Simulation summary

According to GGA-PBEsol, orthorhombic Mg3CdH6F2 (space group Amm2) has a mean distance from H to its 3 nearest neighbours of 1.970 Å.